| Compound | Space group | Functional | Density of electronic states g(E) within roughly 0.4 eV on either side of the Fermi level [states/eV per atom] |
|---|---|---|---|
| Nb3Ir | Pm-3n | HISS | 0.431 |